We ran r²SCAN on AlZn2Ir2NiZr3 (Amm2) and found that its bulk resistivity times mean free path along the axis where the product is largest is 24.1 ×10⁻¹⁶ Ω m².

When NiLaGe2 (Cmmm) is calculated with r²SCAN, the perceptual lightness L* is 76, the CIELAB red-green coordinate a* is -1, the b* value is 10 and the CIE 1976 a,b chroma is 10.